DFT results

Formula & Symmetry & Case & Theory & Remark & Result \\
\hline
HfNiSi & F-43m & -3% biaxial strain in the (001) plane & DFT (PBE) & - & computed band gap 0.58 eV \\
hexagonal CoSi & P6_3/mmc, no. 194 & - & revPBE & doubtful: it includes the strain energy of another functional's geometry & relative energy E_rel (reference: P213 structure) 674.3 meV atom⁻¹ \\
tetragonal AgLiO & P4/mmm, no. 123 & at 2.5 GPa & PW91 & doubtful & electronic density of states near the Fermi level (within about 0.2 eV) 0.144 states/eV per atom \\
Mg3InGaO6 & R3m & -4.5% uniaxial strain along [0001], other dimensions held & MACE-MPA-0 (machine-learned potential) & - & ΔE vs. the undeformed cell 16.82 meV atom⁻¹; applied uniaxial stress (σ > 0 for tension) -9.923 GPa \\